Simulation summary

RPBE//rev-vdW-DF2 predicts that C6* (chain) → 2 CCC* on Si-terminated CoSi2(111) (chain-C6: a chain of bare carbon atoms) (remark: not checked against measurements; the surface itself rearranges) has a Δ_rE for separately adsorbed species of 1.14 eV.
HSE06 hybrid DFT gives an As vacancy near where Al2O3 meets the cation-terminated (001) face of In0.5Ga0.5As (cation-terminated In0.5Ga0.5As(001)/Al2O3, lower face, interface 2, 4.8 Å inside the In0.5Ga0.5As, 2 Ga + 2 In site coordination) (remark: one site in one model) a net spin magnetic moment in charge state 0 of 1 Bohr magnetons, a d_min(In–In) across the vacancy, q = 0 of 3.07 Å and a largest local magnetic moment by Hirshfeld analysis, on In, charge state 0 of 0.22 Bohr magnetons.
r²SCAN-D4//ωB97X-D3(BJ) gives gaseous AlCl(NH2)2 (name: diamidochloroaluminium) (remark: not checked against measurements; the ion is at best metastable) an adiabatic electron affinity of 0.12 eV and a vertical detachment energy of the anion of 1.34 eV.
HSE06+D3(BJ)//r²SCAN+rVV10 predicts that a 6-atom Cu cluster on bare monoclinic ZrO2(-111) (lowest form found, unreacted with the surface) (remark: the same calculation in r2SCAN+rVV10 missed its lab check) has a binding energy per atom relative to isolated adatoms (positive = bound) of 1.19 eV, an E_bind per atom, free-atom reference (positive = stable) of 2.46 eV and a fragmentation energy into adsorbed clusters of 4 and 2 atoms of 1.41 eV.
optB88-vdW//rev-vdW-DF2 predicts that I* on Si-terminated PtSi(011) (lattice axes b < a < c) (remark: the same calculation in rev-vdW-DF2 missed its lab check) has an adsorption energy ΔE_ads (exothermic negative) of -2.72 eV and a formation energy referenced to gas-phase HI and H2 of -1.64 eV.
HSE06 on r²SCAN geometries predicts that a Zn atom (bonded to 4 O at 1.89 to 2.08 Å) in amorphous InGaZnO4 of low density (5.53 g/cm³) (defect-free, quenched sample 7) (remark: such values missed their lab check; a learned potential made the glass) has a zinc-67 quadrupolar coupling C_Q of 22.2 MHz.
r2SCAN meta-GGA predicts that a P-for-Si substitution adjacent to a C self-interstitial in 4H-silicon carbide (#186) (4H polytype, charge +1, Cs symmetry, local vibrational mode: the 4th highest of 4, in a phonon gap) (remark: its lab check passed, but had no case like this; the ground state's spin is unsure) has a harmonic vibrational frequency of 662 cm-1 and an ω_harm (¹²C → ¹³C at the defect's C) of 657 cm-1.
binary-encounter-Bethe (BEB) theory on Hartree-Fock orbitals with an ωB97M-V threshold predicts that gaseous Nb(NH2)5 (name: pentaamidoniobium) (remark: not checked against measurements; Hartree-Fock's electronic state may differ from DFT's) has an electron-impact TICS at 10 eV of 0.238 Å², an electron-impact TICS at 12 eV of 1.16 Å², an electron-impact TICS at 15 eV of 3.00 Å², an electron-impact TICS at 20 eV of 6.70 Å², an electron-impact TICS at 30 eV of 12.0 Å² and an electron-impact TICS at 50 eV of 16.6 Å².
rev-vdW-DF2//r²SCAN+rVV10 predicts that SnCl4 adsorbed on amorphous Si3N4 with surface densities of 4.3 NH2 and 4.3 NH per nm² (surface cell area 1.16 nm²) (remark: not checked against measurements; one patch of a glass that a learned potential made; the slab has a lower form) has a non-dissociative adsorption energy (negative if bound) of -1.39 eV.
r²SCAN ΔSCF on r²SCAN+rVV10 geometries gives a C atom (in C4F6; bonded to 2 F and C, and to C of the surface) of reacted hexafluorobutadiene (turned into C5H3F6 (with CH3 from the slab, on Si)) on α-cristobalite SiO2(101) with OSiMe3 and OH coverages of 2.4 and 2.4 nm⁻² (areal coverage of 0.61 per square nanometer) (remark: not checked against measurements; one of several forms of this termination; other products may be lower) a C 1s binding energy shift relative to C bonded to 2 F and C in gas-phase C4F6 of -1.64 eV, a ΔBE_initial-state(C 1s) vs. C bonded to 2 F and C in C4F6(g) of -1.09 eV and a ΔBE_final-state(C 1s) vs. C bonded to 2 F and C in C4F6(g) of -0.55 eV.
CCSD(T)//ωB97X-D3(BJ) predicts that e + MgI2 → I + MgI+ + 2e (dissociative ionization, gas phase) (remark: not checked against measurements) has a thermochemical reaction threshold ΔE(0 K) of 10.77 eV.
r²SCAN+rVV10 gives trisilylamine adsorbed on bare W(110) (coverage 0.88 per nm², reacted: split into Si3NH8 (on W) and H (on W), 1 Si-H bond opened) (remark: this method missed its lab check; other products may be lower) an adsorption energy of the reacted state relative to the gas-phase molecule (negative if exothermic) of -7.31 eV.
rev-vdW-DF2 gives SiH2N(C(CH3)(NCH3))(CH3) adsorbed on the Ni termination of δ-Ni2Si(100) (unit cell with b < a < c) a nearest surface Si distance from adsorbate N of 1.96 Å, a nearest surface Ni distance from adsorbate Si of 2.20 Å, a shortest Si_ads–Si_surf distance of 2.86 Å, a nearest surface Ni distance from adsorbate H of 1.65 Å, a longest C–N bond in the adsorbed species of 1.47 Å and a C-C bond length of the adsorbed species of 1.50 Å.
transition-state theory on rev-vdW-DF2//r²SCAN+rVV10 (no better than guessing on published processes) gives the initial uptake of bis(ethylbenzene)molybdenum after the inhibitor acetic acid (100 Pa; a layer with a one-molecule gap in each cell wherever it stays) on bare TiN(100) versus amorphous SiO2 with 4.1 OH per nm² (precursor at 10 Pa) (remark: this method missed its lab check on sticking probabilities; first steps on ideal surfaces, not a film's selectivity; one patch of a glass that a learned potential made; the slab has a lower form; this approach missed its lab check on selectivity; uptake on SiO2 is rough; uptake on TiN(100) is rough) a log₁₀ of the uptake-rate ratio of TiN(100) to SiO2 at 150 °C of -9.1.
harmonic transition-state theory on optB88-vdW//rev-vdW-DF2 predicts that the transfer of one N(CH3)2 group from adsorbed Ta(N(CH3)2)5 to the Si-terminated TaSi2(10-12) surface to leave adsorbed Ta(N(CH3)2)4 (remark: the same calculation in rev-vdW-DF2 missed its lab check on barriers) has a log10 of the forward rate coefficient in s⁻¹ at 200 °C of 4.2, a log10 of the forward rate coefficient in s⁻¹ at 300 °C of 5.3, a log10 of the forward rate coefficient in s⁻¹ at 400 °C of 6.0, a common logarithm of the rate constant of the back reaction in s⁻¹ per site, at 300 °C and unit coverages of -6.1 and a reactive sticking coefficient at 300 °C (log10) of -3.2.
r2SCAN meta-GGA gives Mg-doped monoclinic Hf0.5Zr0.5O2 (P21/c) with Mg on 6.25% of cation sites and charge-compensating vacancies on 3.12% of O sites (in-plane lattice fixed to the polar phase's (001) plane at +2% biaxial strain, most stable orientation of this phase, one Hf15Zr15Mg2O62 special quasirandom structure) (remark: not checked against measurements) a smallest pseudocubic lattice constant of 5.137 Å, a middle pseudocubic lattice parameter of 5.157 Å and a longest pseudocubic lattice constant of 5.341 Å.